{"compound": "Cu3 Li2 Na3 O12 Ti4", "space_group": "Cmcm", "method": "r²SCAN+U", "bulk modulus [GPa]": 110}
{"compound": "Ir1 La1 Os3 Sb12", "space_group": "R-3", "method": "r2SCAN meta-GGA", "formation energy [eV/atom]": -0.4}
{"compound": "CuAl4", "space_group": "P4/nmm", "method": "r2SCAN meta-GGA", "width of the hyperbolic range of photon energy [eV]": 0.00, "chroma C*": 3, "lightness L*": 91, "redness a*": 1, "yellowness b*": 2, "least plasma energy over polarisations [eV]": 4.60}
{"compound": "Ti5NbTe2", "space_group": "P-4m2", "system": "(221) surface", "method": "r²SCAN+rVV10", "surface energy [J/m2]": 1.7}
{"compound": "Al1 Ga2 N3", "space_group": "P3m1", "system": "temperature: 300", "method": "r2SCAN meta-GGA", "lattice thermal conductivity in its best direction at 300 K by the Boltzmann equation in r2SCAN [W/(m K)]": 145.52, "mean lattice thermal conductivity with one isotope of each element at 300 K by the Boltzmann equation in r2SCAN [W/(m K)]": 136.33, "share of the heat-carrying phonons' scattering that is by four-phonon collisions at 300 K by the Boltzmann equation in r2SCAN [%]": 3.0, "free path beyond which half of the heat is carried at 300 K by the Boltzmann equation in r2SCAN [nm]": 196.0, "lattice thermal conductivity along a at 300 K by the Boltzmann equation in r2SCAN [W/(m K)]": 145.52, "lattice thermal conductivity along b at 300 K by the Boltzmann equation in r2SCAN [W/(m K)]": 145.52}
{"compound": "Hf2 O7 Rb1 Ta1", "space_group": "Pnma", "method": "r²SCANh", "volume [Å³/atom]": 16}
{"compound": "CsLaNi4P4", "space_group": "P4/nmm", "method": "r2SCAN meta-GGA", "formation energy [eV/atom]": -0.8}
{"compound": "Zn(OH)2·H2O", "space_group": "Cc", "method": "r2SCAN meta-GGA", "formation energy [eV/atom]": -1.2}
{"compound": "Ca2Al2SnSi6O18(OH)2·2H2O", "space_group": "P21/c", "method": "r2SCAN meta-GGA", "formation energy [eV/atom]": -2.6}
{"compound": "Sc1 Tc2", "space_group": "P6_3/mmc", "method": "r2SCAN meta-GGA", "density [g/cm³]": 7.94, "energy above competing phases [meV/atom]": 11, "cohesive energy [eV/atom]": 5.83, "states at Fermi level [per eV per atom]": 0.90}
{"compound": "VSiB", "space_group": "Cmcm", "method": "DFT (PBEsol)", "shear modulus [GPa]": 199, "Young's modulus [GPa]": 467}
{"compound": "Lu3Al5O12", "space_group": "Ia-3d", "method": "r2SCAN meta-GGA", "density [g/cm³]": 6.72, "energy above competing phases [meV/atom]": -22, "cohesive energy [eV/atom]": 6.81, "expt.": "density 6.73 g/cm³ (garnet, theoretical density from lattice constant)"}
{"compound": "VF2 (vanadium difluoride)", "space_group": "Pbcn", "method": "HSE06 hybrid DFT", "magnetic moment [μB/atom]": 0.0}
{"compound": "Y2HPO2", "space_group": "Cmcm", "method": "r²SCAN+D4", "magnetic moment [μB/atom]": 0.0}
{"compound": "ordered Ga0.5Al0.5Sb0.75As0.25", "space_group": "C2", "method": "r²SCANh", "volume [Å³/atom]": 27}
{"compound": "Al1 As4 Na1", "space_group": "Pnma", "system": "temperature: 300", "method": "r²SCAN+rVV10", "lattice thermal conductivity in its best direction at 300 K by the Boltzmann equation in r2SCAN [W/(m K)]": 3.86, "mean lattice thermal conductivity with one isotope of each element at 300 K by the Boltzmann equation in r2SCAN [W/(m K)]": 1.84, "share of the heat-carrying phonons' scattering that is by four-phonon collisions at 300 K by the Boltzmann equation in r2SCAN [%]": 18.5, "free path beyond which half of the heat is carried at 300 K by the Boltzmann equation in r2SCAN [nm]": 9.7, "lattice thermal conductivity along a at 300 K by the Boltzmann equation in r2SCAN [W/(m K)]": 0.78, "lattice thermal conductivity along b at 300 K by the Boltzmann equation in r2SCAN [W/(m K)]": 3.86}